First-principles data

CdZn3O4 (space group Cm) by WC (remark: doubtful: the gap is so narrow that the bands may be inverted) → electron band mass 0.07 m_e
YScInN3 (space group P3m1) by DFT-PBE → electron band mass 0.46 m_e
Ba4TiSn3O12 (space group Im-3m) by DFT-PBE → electron band mass 0.30 m_e
ordered Cs0.5K0.5YCdN2 (space group I-42m) by DFT-PBEsol (remark: doubtful: the gap is so narrow that the bands may be inverted) → electron band mass 0.24 m_e
MgCdTiSnO6 (space group R3) by DFT-PBEsol → electron band mass 0.43 m_e
rhombohedral chromic chloride (space group R-3), two-dimensional crystal, thickness 1 layer by DFT (LDA) → electron band mass 1.65 m_e
Mg3Zn2CdS3Se3 (space group P31m) by PBE+D3(BJ) → electron band mass 0.16 m_e
HfZr2SnO8 (space group P-1) by DFT-PBEsol → electron band mass 0.55 m_e
MgZn3Si4N8 (space group P1) by PBE+D3(BJ) → electron band mass 0.35 m_e
W2CrMoO12 (space group Amm2) by LDA+U (remark: doubtful: the gap is so narrow that the bands may be inverted) → electron band mass 3.65 m_e
ordered BeBr0.5Cl1.5 (space group Cm) by rev-vdW-DF2 → electron band mass 0.41 m_e
ordered La2Hf0.5Ti1.5O7 (space group R-3m) by DFT-PBE (remark: doubtful) → electron band mass 1.12 m_e
ordered Cs0.5K0.5TlO (space group P-1) by DFT-r2SCAN → electron band mass 0.46 m_e
InAlO3 (space group R32) by DFT-PBE → electron band mass 0.25 m_e
CdZnSnO4 (space group Imma) by DFT-PBEsol (remark: doubtful: the gap is so narrow that the bands may be inverted) → electron band mass 0.16 m_e
Cd4Se3S (space group P-43m) by DFT-PBEsol → electron band mass 0.06 m_e
K2ReI3Cl3 (space group Fmm2) by AM05 (remark: doubtful) → electron band mass 1.12 m_e
yttrium oxyselenide (space group I4/mmm) by DFT-PBEsol (remark: doubtful) → electron band mass 4.16 m_e
Pb7S6Se (space group C2/m) by DFT-PBEsol (remark: doubtful) → electron band mass 0.13 m_e
ordered Mo0.75W0.25Se0.5Te1.5 (space group Pmm2) by DFT-PBE → electron band mass 0.66 m_e
ordered GeSe0.75S0.25 (space group Pm) by DFT (LDA) → electron band mass 0.23 m_e
InSe (space group R3m), sheet, 2 layers by GLLB-SC → electron band mass 0.18 m_e
SnBiSbTe4 (space group R-3m) by LAK → electron band mass 0.22 m_e
SnZnTe2 (space group R3m) by rev-vdW-DF2 (remark: doubtful: the gap is so narrow that the bands may be inverted) → electron band mass 0.31 m_e